Q: What does r2SCAN meta-GGA give for an O atom (bonded to 3 Ga; 2.47 Å from the defect) at interstitial H (charge -1; as H on metal; nearest metals Ga at 1.6 Å, Zn at 1.8 Å, Ga at 2.8 Å, Ga at 2.9 Å and Ga at 3.0 Å) in amorphous InGaZnO_x (In/Ga/Zn molar ratio 1/4/1) (remark: such values missed their lab check; a learned potential made the glass; usually not the lowest form at this charge)?
A: The quadrupole coupling C_Q of ¹⁷O is 6.91 MHz and the field-gradient asymmetry η is 0.29.

Q: What does r2SCAN meta-GGA give for an O atom (bonded to 2 In and 2 Zn; 3.81 Å from the defect) at interstitial H (charge -1; as a hydroxyl; nearest metals Zn at 2.4 Å, Ga at 2.4 Å, In at 2.6 Å, In at 2.8 Å and Zn at 3.0 Å) in amorphous InGaZnO_x (In/Ga/Zn molar ratio 2/1/3) (remark: such values missed their lab check; a learned potential made the glass; metals trap two of the electrons, and in HSE06 such forms are almost never as stable as charge +1)?
A: The quadrupole coupling C_Q of ¹⁷O is -2.00 MHz and the field-gradient asymmetry η is 0.63.

Q: What does LAK on r2SCAN geometries give for an O atom (bonded to 2 In and 2 Ga; 2.74 Å from the defect) at an O vacancy (charge +2; the missing O was bonded to 1 In and 2 Ga; nearest metals Ga at 1.9 Å, Ga at 2.3 Å, In at 2.5 Å, In at 3.0 Å and Ga at 3.2 Å) in amorphous InGaZnO_x (In/Ga/Zn molar ratio 2/3/1) (remark: such values missed their lab check; a learned potential made the glass)?
A: The quadrupole coupling C_Q of ¹⁷O is -1.80 MHz.

Task: estimate the HSE06 on r2SCAN geometries result for an O atom (bonded to 4 In; 2.72 Å from the defect) at an O vacancy (charge +2; the missing O was bonded to 4 In; nearest metals In at 2.1 Å, In at 2.4 Å, In at 2.4 Å, In at 2.7 Å and In at 3.6 Å) in amorphous InGaZnO_x (In/Ga/Zn molar ratio 10/1/1) (remark: such values missed their lab check; a learned potential made the glass; the sign means little, as η is near 1).
Answer: quadrupole coupling C_Q of ¹⁷O 2.38 MHz

Task: estimate the LAK on r2SCAN geometries result for an O atom (bonded to 1 In and 3 Zn; 3.40 Å from the defect) at an O vacancy with one H 3.0 Å away (charge -1; as H on metal; the missing O was bonded to 1 In and 3 Zn; the metals nearest to the vacant site are Zn at 1.4 Å, Zn at 1.5 Å, In at 2.1 Å, Zn at 2.5 Å and Zn at 3.2 Å) in amorphous ternary oxide containing indium and zinc in a mole ratio of 1 to 3 (remark: such values missed their lab check; a learned potential made the glass; it may ionize in a larger cell; metals trap two of the electrons, and in HSE06 such forms are almost never as stable as charge +1).
Answer: quadrupole coupling C_Q of ¹⁷O -1.27 MHz

Q: What does HSE06 on r2SCAN geometries give for an O atom (bonded to 1 In, 1 Ga and 1 Zn; to 1 In, 2 Ga and 1 Zn without the defect; 2.78 Å from the defect) at an O vacancy (charge 0; the missing O was bonded to 1 Ga and 3 Zn; nearest metals Zn at 1.2 Å, Ga at 1.4 Å, Zn at 3.0 Å, Zn at 3.2 Å and Ga at 3.2 Å) in amorphous InGaZnO_x (In/Ga/Zn molar ratio 1/3/2) (remark: such values missed their lab check; a learned potential made the glass; includes a lasting rearrangement of the glass)?
A: The quadrupole coupling C_Q of ¹⁷O is 2.44 MHz.

Q: What does r2SCAN meta-GGA give for an O atom (bonded to 1 In and 2 Ga at 1.80 to 2.13 Å) in amorphous In-Ga oxide (In:Ga = 2:1) (defect-free, quenched sample 6) (remark: such values missed their lab check; a learned potential made the glass)?
A: The quadrupole coupling C_Q of ¹⁷O is 5.97 MHz and the field-gradient asymmetry η is 0.31.

Task: estimate the r2SCAN meta-GGA result for an O atom (bonded to 4 In at 2.19 to 2.44 Å) in amorphous ternary oxide containing indium and zinc in a mole ratio of 5 to 1 (no defects, quench #4) (remark: such values missed their lab check; a learned potential made the glass).
Answer: quadrupole coupling C_Q of ¹⁷O 2.56 MHz and field-gradient asymmetry η 0.70

Q: What does HSE06 on r2SCAN geometries give for an O atom (bonded to 3 In and 1 Ga; to 2 In and 1 Ga without the defect; 3.96 Å from the defect) at interstitial H (charge -1; as a hydroxyl; nearest metals Ga at 2.3 Å, Ga at 2.5 Å, In at 2.6 Å, In at 3.1 Å and In at 3.2 Å) in amorphous InGaZnO_x (In/Ga/Zn molar ratio 3/2/1) (remark: such values missed their lab check; a learned potential made the glass; metals trap two of the electrons, and in HSE06 such forms are almost never as stable as charge +1; includes a lasting rearrangement of the glass)?
A: The quadrupole coupling C_Q of ¹⁷O is -2.10 MHz.

Task: estimate the r2SCAN meta-GGA result for an O atom (bonded to 3 Ga at 1.82 to 1.88 Å) in amorphous ternary oxide containing indium and gallium in a mole ratio of 1 to 1 (no defects, quench #8) (remark: such values missed their lab check; a learned potential made the glass).
Answer: quadrupole coupling C_Q of ¹⁷O 5.40 MHz and field-gradient asymmetry η 0.35

Q: What does LAK on r2SCAN geometries give for an O atom (bonded to 1 Ga and 3 Zn; 3.01 Å from the defect) at interstitial H (charge +1; as a hydroxyl; nearest metals Zn at 2.3 Å, Ga at 2.5 Å, Zn at 2.5 Å, In at 2.7 Å and Ga at 2.9 Å) in amorphous In-Ga-Zn oxide (In:Ga:Zn = 2:1:2) (remark: such values missed their lab check; a learned potential made the glass)?
A: The quadrupole coupling C_Q of ¹⁷O is 3.01 MHz.

Task: estimate the LAK on r2SCAN geometries result for an O atom (bonded to 3 In and 1 Zn; 2.77 Å from the defect) at interstitial H (charge -1; as H on metal; nearest metals Zn at 1.9 Å, In at 1.9 Å, In at 2.1 Å, In at 3.1 Å and In at 3.2 Å) in amorphous InGaZnO_x (In/Ga/Zn molar ratio 3/1/1) (remark: such values missed their lab check; a learned potential made the glass; usually not the lowest form at this charge; includes a lasting rearrangement of the glass).
Answer: quadrupole coupling C_Q of ¹⁷O 2.46 MHz

Q: What does LAK on r2SCAN geometries give for an O atom (bonded to 2 Ga and 1 Zn; 3.04 Å from the defect) at interstitial H (charge -1; as H on metal; nearest metals Zn at 1.6 Å, Zn at 1.8 Å, Ga at 3.1 Å, Ga at 3.2 Å and Zn at 3.3 Å) in amorphous ternary oxide containing gallium and zinc in a mole ratio of 1 to 1 (remark: such values missed their lab check; a learned potential made the glass; usually not the lowest form at this charge)?
A: The quadrupole coupling C_Q of ¹⁷O is 3.71 MHz.

Task: estimate the LAK on r2SCAN geometries result for an O atom (bonded to 3 Ga; 3.05 Å from the defect) at an O vacancy with one H 2.6 Å away (charge -1; as H on metal; the missing O was bonded to 4 Ga; the metals nearest to the vacant site are Ga at 1.5 Å, Ga at 1.8 Å, Ga at 2.3 Å, Ga at 2.3 Å and Ga at 3.3 Å) in amorphous Ga₂O₃ (a-Ga₂O₃) (remark: such values missed their lab check; a learned potential made the glass; metals trap two of the electrons).
Answer: quadrupole coupling C_Q of ¹⁷O 4.58 MHz

Q: What does HSE06 on r2SCAN geometries give for an O atom (bonded to 3 Ga at 1.84 to 1.98 Å) in amorphous InGaZnO_x (In/Ga/Zn molar ratio 1/2/1) (no defects, quench #8) (remark: such values missed their lab check; a learned potential made the glass)?
A: The quadrupole coupling C_Q of ¹⁷O is 4.97 MHz.

Task: estimate the r2SCAN meta-GGA result for an O atom (bonded to 1 In and 2 Ga at 1.81 to 2.10 Å) in amorphous ternary oxide containing indium and gallium in a mole ratio of 1 to 2 (no defects, quench #4) (remark: such values missed their lab check; a learned potential made the glass).
Answer: quadrupole coupling C_Q of ¹⁷O 5.83 MHz and field-gradient asymmetry η 0.41

Task: estimate the LAK on r2SCAN geometries result for an O atom (bonded to 2 Ga and 1 Zn; 2.24 Å from the defect) at interstitial H (charge +1; as a hydroxyl; nearest metals Ga at 2.3 Å, Zn at 2.3 Å, Ga at 2.6 Å, Ga at 2.7 Å and Ga at 2.8 Å) in amorphous ternary oxide containing gallium and zinc in a mole ratio of 5 to 1 (remark: such values missed their lab check; a learned potential made the glass; includes a lasting rearrangement of the glass).
Answer: quadrupole coupling C_Q of ¹⁷O 4.31 MHz

Q: What does HSE06 on r2SCAN geometries give for an O atom (bonded to 4 Zn; 3.53 Å from the defect) at an O vacancy holding one H (charge -1; as H on metal; the missing O was bonded to 1 Ga and 2 Zn; nearest metals Ga at 1.6 Å, Zn at 1.7 Å, Zn at 2.3 Å, Zn at 3.1 Å and Zn at 3.2 Å) in amorphous InGaZnO_x (In/Ga/Zn molar ratio 1/1/4) (remark: such values missed their lab check; a learned potential made the glass; metals trap two of the electrons, and in HSE06 such forms are almost never as stable as charge +1)?
A: The quadrupole coupling C_Q of ¹⁷O is 0.71 MHz.

Q: What does r2SCAN meta-GGA give for an O atom (bonded to 2 In and 1 Zn; 3.88 Å from the defect) at interstitial H (charge -1; as a hydroxyl; nearest metals In at 2.4 Å, In at 2.6 Å, Zn at 2.7 Å, Zn at 2.7 Å and In at 2.8 Å) in amorphous ternary oxide containing indium and zinc in a mole ratio of 2 to 1 (remark: such values missed their lab check; a learned potential made the glass; it may ionize in a larger cell; metals trap two of the electrons, and in HSE06 such forms are almost never as stable as charge +1; the sign means little, as η is near 1)?
A: The quadrupole coupling C_Q of ¹⁷O is -4.03 MHz and the field-gradient asymmetry η is 0.99.

Q: What does LAK on r2SCAN geometries give for an O atom (neighbours Ga at 1.88 Å (which has 3 O), In at 2.05 Å (5 O), In at 2.18 Å (6 O); 2.96 Å from the defect) at an O vacancy (charge 0; the missing O was bonded to 1 In, 1 Ga and 1 Zn; nearest metals Ga at 1.4 Å, Zn at 1.6 Å, In at 2.1 Å, Zn at 3.3 Å and Zn at 3.4 Å) in amorphous InGaZnO_x (In/Ga/Zn molar ratio 5/1/3) (remark: such values missed their lab check; a learned potential made the glass)?
A: The quadrupole coupling C_Q of ¹⁷O is 4.62 MHz and the field-gradient asymmetry η is 0.48.

Task: estimate the HSE06 on r2SCAN geometries result for an O atom (bonded to 2 Ga and 1 Zn; 3.92 Å from the defect) at interstitial H (charge +1; as a hydroxyl; nearest metals Zn at 2.4 Å, Zn at 2.5 Å, Ga at 2.6 Å, Zn at 2.7 Å and Ga at 3.0 Å) in amorphous ternary oxide containing gallium and zinc in a mole ratio of 2 to 1 (remark: such values missed their lab check; a learned potential made the glass; includes a lasting rearrangement of the glass).
Answer: quadrupole coupling C_Q of ¹⁷O 5.67 MHz

Task: estimate the HSE06 on r2SCAN geometries result for an O atom (bonded to 2 In and 2 Zn; 2.96 Å from the defect) at an O vacancy holding two H (charge 0; as two H on metals; the missing O was bonded to 4 Zn; nearest metals Zn at 1.7 Å, Zn at 2.0 Å, Zn at 2.1 Å, Zn at 2.6 Å and In at 3.1 Å) in amorphous ternary oxide containing indium and zinc in a mole ratio of 1 to 5 (remark: such values missed their lab check; a learned potential made the glass).
Answer: quadrupole coupling C_Q of ¹⁷O 2.28 MHz

Q: What does LAK on r2SCAN geometries give for an O atom (bonded to 1 In and 2 Ga; 2.48 Å from the defect) at an O vacancy holding one H (charge -1; as H on metal; the missing O was bonded to 3 In and 1 Ga; nearest metals In at 1.9 Å, In at 2.0 Å, Ga at 2.1 Å, In at 2.7 Å and Ga at 3.7 Å) in amorphous ternary oxide containing indium and gallium in a mole ratio of 3 to 1 (remark: such values missed their lab check; a learned potential made the glass; it may ionize in a larger cell; metals trap two of the electrons, and in HSE06 such forms are almost never as stable as charge +1)?
A: The quadrupole coupling C_Q of ¹⁷O is 4.88 MHz.

Task: estimate the r2SCAN meta-GGA result for an O atom (bonded to 3 In; 2.58 Å from the defect) at interstitial H (charge -1; as H on metal; nearest metals In at 1.9 Å, In at 2.0 Å, In at 2.7 Å, In at 2.9 Å and In at 3.5 Å) in amorphous InGaZnO_x (In/Ga/Zn molar ratio 4/1/1) (remark: such values missed their lab check; a learned potential made the glass; usually not the lowest form at this charge).
Answer: quadrupole coupling C_Q of ¹⁷O 5.44 MHz and field-gradient asymmetry η 0.19

Task: estimate the HSE06 on r2SCAN geometries result for an O atom (bonded to 2 In and 2 Zn; 2.63 Å from the defect) at interstitial H (charge -1; as H on metal; nearest metals Zn at 1.7 Å, In at 1.9 Å, Zn at 2.2 Å, Zn at 3.3 Å and Zn at 3.3 Å) in amorphous In-Ga-Zn oxide (In:Ga:Zn = 5:1:6) (remark: such values missed their lab check; a learned potential made the glass; usually not the lowest form at this charge).
Answer: quadrupole coupling C_Q of ¹⁷O 2.30 MHz

Task: estimate the HSE06 on r2SCAN geometries result for an O atom (bonded to 2 Ga and 1 Zn; 2.78 Å from the defect) at an O vacancy holding two H (charge 0; as two H on metals; the missing O was bonded to 1 Ga and 2 Zn; nearest metals Ga at 1.9 Å, Zn at 1.9 Å, Zn at 2.1 Å, Zn at 3.1 Å and Ga at 3.3 Å) in amorphous InGaZnO_x (In/Ga/Zn molar ratio 1/1/2) (remark: such values missed their lab check; a learned potential made the glass).
Answer: quadrupole coupling C_Q of ¹⁷O 5.68 MHz

Q: What does r2SCAN meta-GGA give for an O atom (bonded to 2 In and 1 Ga; 3.14 Å from the defect) at interstitial H (charge -1; as a hydroxyl; nearest metals Ga at 2.6 Å, Ga at 2.6 Å, Ga at 2.8 Å, Ga at 2.8 Å and In at 3.0 Å) in amorphous ternary oxide containing indium and gallium in a mole ratio of 1 to 5 (remark: such values missed their lab check; a learned potential made the glass; the structure isn't a minimum in HSE06; metals trap two of the electrons, and in HSE06 such forms are almost never as stable as charge +1; includes a lasting rearrangement of the glass)?
A: The quadrupole coupling C_Q of ¹⁷O is 5.66 MHz and the field-gradient asymmetry η is 0.28.

Q: What does LAK on r2SCAN geometries give for an O atom (bonded to 3 In and 1 Zn; 2.60 Å from the defect) at interstitial H (charge +1; as a hydroxyl; nearest metals Ga at 2.5 Å, Zn at 2.6 Å, In at 3.0 Å, Zn at 3.0 Å and Zn at 3.1 Å) in amorphous InGaZnO_x (In/Ga/Zn molar ratio 1/3/6) (remark: such values missed their lab check; a learned potential made the glass)?
A: The quadrupole coupling C_Q of ¹⁷O is 3.39 MHz.

Task: estimate the r2SCAN meta-GGA result for an O atom (bonded to 2 In and 2 Zn; 3.19 Å from the defect) at an O vacancy with one H 3.3 Å away (charge -1; as H on metal; the missing O was bonded to 3 In and 1 Zn; the metals nearest to the vacant site are In at 1.7 Å, In at 2.1 Å, In at 2.5 Å, In at 2.7 Å and Zn at 3.7 Å) in amorphous In-Ga-Zn oxide (In:Ga:Zn = 3:1:2) (remark: such values missed their lab check; a learned potential made the glass; it may ionize in a larger cell; metals trap two of the electrons, and in HSE06 such forms are almost never as stable as charge +1).
Answer: quadrupole coupling C_Q of ¹⁷O -1.59 MHz and field-gradient asymmetry η 0.08

Task: estimate the r2SCAN meta-GGA result for an O atom (bonded to 3 In; 3.33 Å from the defect) at interstitial H (charge -1; as H on metal; nearest metals In at 1.9 Å, In at 2.8 Å, In at 2.8 Å, In at 3.1 Å and In at 3.5 Å) in amorphous In₂O₃ (a-In₂O₃) (remark: such values missed their lab check; a learned potential made the glass; usually not the lowest form at this charge).
Answer: quadrupole coupling C_Q of ¹⁷O 4.25 MHz and field-gradient asymmetry η 0.69

Q: What does r2SCAN meta-GGA give for an O atom (bonded to 1 Ga and 3 Zn; 3.41 Å from the defect) at interstitial H (charge +1; as a hydroxyl; nearest metals Zn at 2.3 Å, Zn at 2.4 Å, Ga at 2.5 Å, Zn at 2.8 Å and Zn at 3.0 Å) in amorphous ternary oxide containing gallium and zinc in a mole ratio of 1 to 2 (remark: such values missed their lab check; a learned potential made the glass)?
A: The quadrupole coupling C_Q of ¹⁷O is -3.69 MHz and the field-gradient asymmetry η is 0.36.